Sc2O2S in P-3m1, -4.5% uniaxial strain along [0001], other dimensions held | N12 | calculated band gap: 2.29 eV
ordered BeS₀.₂Te₀.₈ in Imm2 | revPBE0 | calculated smallest direct gap: 3.087 eV